Calculated properties

Within r2SCAN meta-GGA, ZrNb3 in Cmcm is found to have a calculated electronic band gap of 0.00 eV. When Zr0.25Nb0.75 (alloy) is measured, the band gap is 0 eV (metallic, no gap).

Li3LuBi2S6 in P-3m1 was studied in G0W0 with spin-orbit coupling, where its calculated electronic band gap equals 1.67 eV.

PbF2 in P-62c was studied in HSE06 hybrid DFT, where its calculated electronic band gap equals 5.23 eV. Experimentally, PbF2 (cubic, Fm-3m) has a band gap of 5.0 eV.

barium zirconium selenide (BaZrSe3) in Cmc21 was studied in HSE06 hybrid DFT, where its calculated electronic band gap equals 0.12 eV.

Within r2SCAN meta-GGA, ScSnH in P-6m2 is found to have a calculated electronic band gap of 0.00 eV.

AgGaSiSe4 in I-4 was studied in r2SCAN meta-GGA, where its calculated electronic band gap equals 2.13 eV. Experiment gives AgGaSiSe4 (orthorhombic) a band gap of 2.42 eV (100 K).

KFeSe2 in C2/m was studied in HSE06 hybrid DFT, where its calculated electronic band gap equals 2.02 eV.

Within HSE06 hybrid DFT, Rb4AuCl3 in P4/mmm is found to have a calculated electronic band gap of 2.80 eV.

Within HSE06 hybrid DFT, InTiTaO6 in P42nm is found to have a calculated electronic band gap of 3.90 eV.

Within HSE06 hybrid DFT, silicon(IV) sulfide (SiS2) in Pna21 is found to have a calculated electronic band gap of 4.18 eV.

β-gallium monoselenide in P63/mmc was studied in HSE06 hybrid DFT, where its calculated electronic band gap equals 1.90 eV. In experiments on it, the band gap is 2.09 eV (hexagonal).

Within HSE06 hybrid DFT, rhombohedral antimony(III) selenide is found to have a calculated electronic band gap of 0.38 eV. As measured, Sb2Se3 (orthorhombic, Pnma) has a band gap of 1.2 eV.